Calculated properties

compound	symmetry	case	functional	remark	result
amorphous Al2O3 with 7.2 F per nm²	-	In atom (in C2H6In; bonded to 2 C, and to 2 F of the surface) of reacted InMe3 (split into C2H6In (on F) and CH3 (on Al)), coverage 0.90 per nm²	r2SCAN on r2SCAN+rVV10 geometries	one small patch, and a learned potential made the glass; the surface is metastable, as it has a lower form; other products may be lower	Bader charge of In (ground state) 1.42 e; Bader charge of In (with the core hole, counting its charge) 1.84 e; adsorbate's gain of Bader electrons with the core hole (which overstates the charge transfer) 0.12
reorganized amorphous InGaZnO₄ surface with OH termination after HCl adsorption to a coverage of 6.9 nm⁻²	-	reaction HCl(g) → HCl(surface, split or whole), 1.16 nm^2 surface supercell	rev-vdW-DF2//r2SCAN+rVV10	not checked against measurements; a rebuilt layer, which a real surface needn't reach; one patch of a glass that a learned potential made	mean reaction energy (from zero up to this coverage) -1.32 eV; mean reaction energy (from 5.2 per nm² up to this coverage) -1.14 eV
CH₃C(CH₂)CH₃* on Mo(110)	-	-	rev-vdW-DF2	this method missed its lab check on binding energies	harmonic free energy of adsorption at 10 Pa (200 °C) -0.33 eV; harmonic free energy of adsorption at 10 Pa (300 °C) -0.06 eV; harmonic free energy of adsorption at 10 Pa (400 °C) 0.21 eV
gas-phase dissociative ionization e⁻ + SnCl2(OMe) → SnCl2 + OCH3⁺ (rearranged) + 2 e⁻	-	-	CCSD(T)//ωB97X-D3(BJ)	not checked against measurements	thermochemical threshold energy at 0 K 8.49 eV
amorphous SiO₂ with 4.1 OH per 100 Å² of surface	-	reaction O-[C3H9Si]* + AlMe2(OiPr) → O-AlMe(OiPr)* + [C3H9Si]Me (AlMe2(OiPr) = isopropoxodimethylaluminium) at a full inhibitor layer of (dimethylamino)trimethylsilane (bound by SiMe3(NMe2) + H* → SiC3H9* + C2H7N; 2.8 per nm²), less one molecule per cell,, 1.45 nm² surface unit cell, gas-phase pressure of 10 Pa	transition-state theory on HSE06-D3(BJ)//r2SCAN+rVV10	not checked against measurements; one patch of a glass that a learned potential made; the slab has a lower form; with estimated vibrations	log10 of the rate constant of the reaction from the adsorbed state in s⁻¹ (250 °C) -4.7
bare Ru(0001)	-	trimethylaluminium adsorbed on a full inhibitor layer of (dimethylamino)trimethylsilane (bound by SiMe3(NMe2) → SiC5H14N* + ½ H2; 1.9 per nm²), less one molecule per cell,, 1.57 nm² cell	optB88-vdW//r2SCAN+rVV10	not checked against measurements	molecular adsorption energy (negative if bound) -1.63 eV
HfF₄ (amorphous)	-	reaction HfCl4* → Hf vacancy + HfCl4(g) at a top Hf atom (originally bonded to 6 F), 1.39 nm^2 surface supercell	ωB97M-V//r2SCAN+rVV10	not checked against measurements; a state may be metastable; one site of one small amorphous model	desorption energy of the etch product 2.20 eV
lithium niobate	R3c	decohesion between adjacent (011̄2) planes, LiNbO₃ structure, interlayer spacing of 0.98 Å at the cleavage plane before separation, one face Li-terminated and the other O-terminated	PBEsol on rescaled r2SCAN geometries	not checked against measurements	peak traction (in rigid separation, estimated at r2SCAN's peak opening) 18.7 GPa
clean NiSi(010) (Pnma setting, b the shortest axis)	-	surface Ni atom (bonded to 5 Si, and to W of the adsorbate; 0.1 Å below the adsorbate-free surface's top heavy atom) beside reacted WCl6 (split into Cl4W (on Ni and Si) and 2 × Cl (on Si)), coverage 0.89 × 10¹⁴ cm⁻²	r2SCAN ΔSCF on r2SCAN+rVV10 geometries	its lab check passed, but had no case like this; the thin slab distorts; the surface is metastable, as it has a lower form; its calibration, in a metal, may not carry over; other products may be lower	core-level Ni 2p3/2 binding energy (from the Fermi level, calibrated to one measured line) 853.23 eV
SiBrI(ads) → SiI(ads) + Br(ads) on TiSi(210) (Si termination, b < c < a setting)	-	-	RPBE//rev-vdW-DF2	-	activation barrier from the adsorbed reactant 0.16 eV
(111) surface of gold carrying 5.2 Cl per nm² on the terrace	-	etch step *AuCl2 + *Cl → AuCl3(g) (the Au is an adatom, and takes Cl from the terrace), 1.16 nm^2 surface supercell	RPBE//r2SCAN+rVV10	not checked against measurements	reaction energy (to the separated products) 1.13 eV; reaction energy (to the adsorbed products, before desorption) 0.20 eV; desorption energy of the gaseous product 0.93 eV
splitting of surface-bound Ta(NH₂)Br₃ into surface-bound TaBr₃ and NH₂ on the nitrogen-terminated (101̄1) face of the epsilon phase of TaN	-	-	r2SCAN+rVV10//rev-vdW-DF2	the same calculation in rev-vdW-DF2 missed its lab check; an earlier saddle may be higher; further bonds break past the saddle	activation barrier from the adsorbed reactant 0.73 eV
Pt₂Ba	Fd3̄m	at the r2SCAN equilibrium geometry	HSE06	-	mean Fermi velocity 4.54 ×10⁵ m/s
freestanding ZrO₂ membrane with (011) faces and 8 cation layers, derived from the polar oIII polymorph (Pca2_1)	-	polar axis along c, under -3% biaxial strain, clean surfaces labeled by the as-cut polarization	r2SCAN on r2SCAN+rVV10 geometries	not checked against measurements	energy of the equally strained crystal that it was cut from relative to the bulk monoclinic (P21/c) phase without strain 132.6 meV per cation
organosilicate glass (SiCOH) with 25% of the bridging O atoms replaced by CH₂ (Si₃₂C₁₆O₄₈H₃₂ supercell)	-	one Kr atom, migration bottleneck in a single cell, within a ring of 11 Si, 3 C and 8 O, nearest atom of the unperturbed glass 0.95 Å from the center, Kr–H the shortest contact at 2.43 Å	r2SCAN+rVV10	the glass is a bond-switching model	length of the hop over the barrier 7.4 Å; largest net move of an atom of the glass in the hop over the barrier 0.1 Å; barrier of that single hop from its shallower side (at coarser settings) 1.88 eV; barrier of that single hop from its deeper side (at coarser settings) 1.88 eV
Si(100)-(2×1), with one Cl on each dimer atom, after replacing 0.8 Cl per nm² by F	-	reaction Cl(surface) + HF(g) → F(surface) + HCl(g), 1.18 nm² cell	HSE06//r2SCAN+rVV10	r2SCAN+rVV10 missed its lab check on metals	mean reaction energy (from zero up to this coverage) -0.21 eV
thermal ALD of TiSi2 on Si-terminated C54-TiSi2(111) from Ti(N(CH3)2)2Cl2, then SiH4, then H2	-	doses: 10 Pa for 2 s then 100 Pa for 10 s then 100 Pa for 10 s, with 5 s purges	a mean-field microkinetic model on optB88-vdW//rev-vdW-DF2 (worse than guessing on published processes)	this model missed its lab check; growth from the precursor alone may be false; the model has no sink for the precursor's carbon, so any that stays limits growth; some by-products' volatility is assumed; saturation is unsure, as dense layers rebuild the surface; no growth of TiSi2, with solid SiC favoured; that may be false, as this functional puts deposition too far uphill; the precursor alone deposits more if its residues can form a compound	net Si growth per cycle (300 °C) 0.077 atoms/nm²; net Ti growth per cycle (300 °C) 0.038 atoms/nm²
Al(CH₃)Cl₂* on W(110)	-	-	RPBE//rev-vdW-DF2	the same calculation in rev-vdW-DF2 missed its lab check; some starts fell apart, so it may be short-lived	adsorption energy (negative if bound) -1.34 eV; formation energy (against Al(s), CH4(g), HCl(g) and H2(g)) -2.76 eV
Zr₇P₄	C2/m	-	optB88-vdW//rev-vdW-DF2	not checked against measurements	harmonic enthalpy of formation at 298 K (from solid Zr and black phosphorus) -1.195 eV/atom
Ru_6 cluster on a 1T-HfS₂ monolayer	-	lowest-energy 3D or upright configuration	r2SCAN+rVV10	-	shortest Ru-Ru distance within the cluster 2.48 Å; shortest distance to a surface S atom 2.17 Å; net Bader charge on the cluster 0.47 e; net Hirshfeld spin moment on the cluster 2.0 μB; adhesion energy against the free cluster frozen in this shape (positive if bound) 12.62 eV
bare Rh(111) surface	-	C atom (in C4H10AlO; bonded to 3 H and Al) of reacted AlMe2(OiPr) (split into C4H10AlO (on Rh) and CH3 (on Rh)), coverage 1.01 × 10¹⁴ cm⁻²	r2SCAN ΔSCF on r2SCAN+rVV10 geometries	its lab check passed, but had no case like this; other products may be lower	core-level C 1s binding energy (from the Fermi level, calibrated to one measured line) 283.31 eV
HfZrO4	P-1	S on O's site, an ordered alloy, on the 2i site with 1 Hf + 2 Zr + 1 O neighbours at a mean 2.20 Å	HSE06	this charge state isn't settled	distance from the S atom to its nearest neighbour, O (charge +6) 1.51 Å; displacement of the S atom from the lattice site (charge +6) 1.34 Å; distance from the S atom to its nearest neighbour, O (charge +4) 1.62 Å; displacement of the S atom from the lattice site (charge +4) 1.94 Å; distance from the S atom to its nearest neighbour, O (charge +2) 1.69 Å; displacement of the S atom from the lattice site (charge +2) 1.40 Å
interstitial H in amorphous In-Ga-Zn-O with an In:Ga:Zn atomic ratio of 5:1:6	-	EF at the CBM, referenced to ½H₂	DD-PBE0	a learned potential made the glass; the activation energy is too high, to judge by measurements	standard deviation over samples of the lowest formation energy plus long-range migration barrier (charge +1) 0.11 eV
Pca2₁ ZrO₂ with 6.25% Sc on cation sites, compensated by vacancies on 1.56% of O sites	-	coherent with the (001) plane of the polar phase at +3% biaxial strain, in its own most stable orientation, one SQS supercell (Zr₃₀Sc₂O₆₃)	r²SCAN	not checked against measurements	energy relative to the polar Pca21 film -22.8 meV per formula unit
neutral Co atom interacting with a neutral Ir atom in vacuum	-	classical trajectories on the repulsive branch of the lowest potential curve found, at the stated c.m. energy	scalar-relativistic MP2	not checked against measurements; less sure, as one determinant describes the pair poorly; far from CCSD(T), as second order isn't enough	momentum-transfer cross section (at 100 eV) 4.02 Å²
TaCl₅* + H* → TaCl₄* + HCl* on Al-terminated Al₃Ta(110)	-	-	r2SCAN+rVV10//rev-vdW-DF2	this method puts whole depositions too far uphill; the program warned about an electronic state	reaction energy (each species adsorbed separately) 0.46 eV
silicon nitride	P6₃/m	structure type β-Si₃N₄, shear loading on (101̄0) parallel to [1̄21̄0], other σij = 0	r²SCAN	-	true shear stress (at 1.4% shear strain) 1.69 GPa; true shear stress (at 3.5% shear strain) 4.19 GPa; true shear stress (at 7% shear strain) 8.24 GPa; true shear stress (at 10.5% shear strain) 12.2 GPa; true shear stress (at 14% shear strain) 16.0 GPa; true shear stress (at 17.5% shear strain) 19.7 GPa
2 Ru(CO)₅ (g) + 9 SiH₂Cl₂ (g) → Ru₂Si₃ (s) + 6 SiHCl₃ (g) + 10 CO (g) + 6 H₂ (g)	-	-	ωB97M(2) with measured sublimation enthalpies and rev-vdW-DF2's formation energy of the solid	the same calculation in ωB97M-V missed its lab check	reaction enthalpy at 298 K 0.82 eV
intermediate in the aqueous cleavage of the Ga-Sb bond of GaCl2(H2O)-SbH2 (a cluster model of GaSb) by acid hydrolysis with H3O⁺	-	3 further explicit waters, etchant at 1 mol/L, hydrolysis; at this point: with the bond whole and no new group other than water on the metal	B3LYP-D4/C-PCM	-	Ga-Sb distance (bond to the leaving group) 2.646 Å
gas-phase dissociation BCl3(NMe3) → BCl3 + NMe3	-	-	PBE0-D3(BJ)//ωB97X-D3(BJ)	not checked against measurements	bond dissociation energy at 0 K 1.29 eV
zinc-blende aluminum phosphide	-	interstitial W atom, under the most favourable growth conditions for the dopant, Δμ_W = 0 eV relative to the elemental phase	r2SCAN with HSE06 band edges	a lower state may be missing; the defect may not keep this charge in a larger cell; not checked against measurements	formation energy with Fermi level at valence band top (charge -1) 6.98 eV
aluminum	Fm3̄m	(111)[112̄] shear at a constant hydrostatic pressure of 8 GPa, other stress components relaxed, stress and strain relative to the hydrostatic state	PBEsol	not checked against measurements; in r2SCAN an instability sets in before the peak	ideal shear strength (first peak of the true stress) 4.59 GPa; engineering shear strain at the peak stress 18.8 %